DD-PBE0 on HSE06 geometries run on HZO (Pc, No. 7), gallium replacing hafnium complexed with lanthanum replacing zirconium, spin-1/2 center of approximate C1 symmetry in the -1 charge state, polar o-phase, Hf and Zr ordered on alternate (001) planes (remark: this charge is never the stable one) finished: combined contribution of all gallium atoms to the net spin magnetisation = -0.01 electrons, combined contribution of all hafnium atoms to the net spin magnetisation = 0.00 electrons, combined contribution of all lanthanum atoms to the net spin magnetisation = 0.02 electrons, combined contribution of all oxygen atoms to the net spin magnetisation = 1.02 electrons, combined contribution of all zirconium atoms to the net spin magnetisation = -0.02 electrons
r2SCAN ΔSCF on r2SCAN+rVV10 geometries run on Si(100)-(2×1):F with F–Si–Si–F dimers, Si atom (in H8NSi3; bonded to 2 H and N, and to F of the surface) of reacted trisilylamine (split into FH8NSi3 (with F from the slab, with no bond to the surface) and H (on Si)), adsorbed at a surface density of 0.85 × 10¹⁴ per cm² (remark: not checked against measurements; other products may be lower) finished: shift in Si 2p3/2 binding energy from that of Si bonded to 3 H and N in SiH3(NSi2H6) vapor = 0.55 eV, silicon 2p3/2 initial-state core-level shift relative to Si bonded to 3 H and N in gaseous SiH3(NSi2H6) = 1.54 eV, ΔBE_final(Si 2p3/2) vs. gas-phase SiH3(NSi2H6), Si with 3 H and N neighbours = -0.99 eV
RPBE run on diffusion of the pair of substitutional Ni and a vacancy on Al sites along the (112)[1-10] symmetric tilt grain boundary in θ-CuAl2 (remark: not checked against measurements; the defect's lowest form includes an antisite, and might come apart; a path might leave an antisite behind; a lower path may exist) finished: migration barrier along [1-10] = 1.42 eV, migration barrier along [11-1] = 1.42 eV, excess migration barrier over bulk for the easiest direction = 0.63 eV, migration barrier in the easiest direction minus the bulk's, plus the segregation energy = -1.37 eV
harmonic transition-state theory on rev-vdW-DF2 run on reaction MoH2(cyclo[CCHCHCHCH])(Cp)* → MoH2(Cp)* + cyclo[CCHCHCHCH]* on Mo(321) (remark: this method missed its lab check on barriers; an adsorbate's ring lies on the surface, and has nearly left its metal) finished: log10 of the forward rate constant in s⁻¹ at 200 °C = 8.2, log10 of the forward rate constant in s⁻¹ at 300 °C = 9.0, log10 of the forward rate constant in s⁻¹ at 400 °C = 9.6
r2SCAN run on silicon carbide (P63mc, No. 186), W substituting for Si at the C-core basal-plane 90° Shockley partial, 4H polytype, Burgers vector 1/3⟨1-100⟩, line along ⟨11-20⟩, glide plane (0001), core structure: glide set, with the double-period reconstruction, one defect per 12.3 Å of line (remark: this method missed its lab check in Si) finished: segregation energy to the dislocation with EF at VBM + 0.48 eV, sign chosen so that positive means attraction = 1.17 eV, segregation energy to the dislocation with EF at VBM + 2.4 eV, sign chosen so that positive means attraction = 2.88 eV
HSE06 run on monoclinic zirconium dioxide (P21/c, No. 14), tungsten replacing zirconium, charge +1, spin 1/2, about C1 symmetry, nucleus: W with 7 O at 1.91 to 2.24 Å, part of the defect and with the most spin (remark: transition-metal guests' couplings missed their lab check; much of the isotropic part may be the PAW potential's error; the PAW potential made test molecules' isotropic parts too large; the orbital term is left out, and may be large; the isotropic part lacks core polarization; in a test radical the isotropic part was over 25% off the all-electron value) finished: smallest-magnitude principal value of A(¹⁸³W) = -99.5 MHz, ¹⁸³W hyperfine tensor principal value of intermediate magnitude = -186 MHz, tungsten-183 hyperfine interaction tensor eigenvalue of greatest magnitude = -229 MHz
HSE06 on r2SCAN geometries run on a-InGaZnO4 (cooling rate 3 K/ps), O atom (bonded to 2 In and 1 Zn; to 2 In and 2 Zn without the defect; 1.69 Å from the defect) at an O vacancy (charge +2; the missing O was bonded to 2 In and 2 Zn; nearest metals Zn at 2.1 Å, In at 2.2 Å, In at 2.3 Å, Zn at 2.5 Å and Ga at 2.7 Å) (remark: such values missed their lab check; a learned potential made the glass; includes a lasting rearrangement of the glass) finished: C_Q(¹⁷O) = 5.24 MHz
ωB97M-V/SMD//B3LYP-D4 run on third intermediate in the aqueous cleavage of the Ge-O bond of Ge(OH)-OGeOH (a cluster model of GeO) by HF with H3O⁺, 3 further explicit waters, etchant at 1 mol/L, its parts already together, associative path; at this point: adduct finished: Wiberg bond order between the central Ge and the leaving O = 0.54, IAO partial charge of the central Ge = 0.98 e, IAO charge q(O) of the leaving atom = -0.76 e, Ge-F WBO (newly formed bond) = 0.59
HSE06 on r2SCAN geometries run on amorphous In-Ga-Zn-O (In:Ga:Zn = 4:1:1), O atom (bonded to 2 In and 1 Ga; 3.04 Å from the defect) at an O vacancy holding one H (charge +1; as H on metal; the missing O was bonded to 3 In; nearest metals In at 2.1 Å, In at 2.3 Å, In at 2.5 Å, In at 3.1 Å and In at 3.2 Å) (remark: such values missed their lab check; a learned potential made the glass) finished: C_Q(¹⁷O) = 4.97 MHz
r2SCAN + harmonic transition-state theory run on O vacancy near the interface of SiO2 with the polar basal-plane faces of 4H-SiC, model 3, 5.6 Å into the amorphous SiO2 from interface 1, the Si face, (0001), of 4H-SiC against SiO2, total charge 0, reaction: Si-Si + H2 → Si-H + H-Si (remark: one path at one site in one model; may include a change elsewhere in the stack; only H's modes are counted; no tunnelling; not checked against measurements) finished: factor by which the forward reaction is faster with hydrogen than with deuterium at 125 °C = 1.4, factor by which the forward reaction is faster with hydrogen than with deuterium at 400 °C = 1.7, factor by which the reverse reaction is faster with hydrogen than with deuterium at 125 °C = 2.2, factor by which the reverse reaction is faster with hydrogen than with deuterium at 400 °C = 1.8
G0W0@ωB97X-D3(BJ)//ωB97X-D3(BJ) run on gaseous RuCl, name: ruthenium monochloride (remark: not checked against measurements) finished: binding energy of the occupied level numbered 1 from the HOMO, degenerate sets counted once = 8.2 eV, binding energy of the occupied level numbered 2 from the HOMO, degenerate sets counted once = 9.1 eV, binding energy of the occupied level numbered 3 from the HOMO, degenerate sets counted once = 10.2 eV, binding energy of the occupied level numbered 4 from the HOMO, degenerate sets counted once = 10.6 eV, binding energy of the occupied level numbered 5 from the HOMO, degenerate sets counted once = 11.4 eV, binding energy of the occupied level numbered 6 from the HOMO, degenerate sets counted once = 11.5 eV
PBEsol run on antipolar o-HfO2 (Pbca) with 12.5% Sc cation substitution compensated by 3.12% vacancies on the O sublattice, in-plane cell vectors of the polar phase's (001) plane scaled by +2% biaxial strain, own orientation of lowest energy, one special quasi-random Hf28Sc4O62 cell (remark: not checked against measurements) finished: smallest pseudocubic lattice constant = 4.931 angstrom, middle pseudocubic lattice parameter = 5.128 angstrom, long-axis lattice parameter of the pseudocubic cell = 5.306 angstrom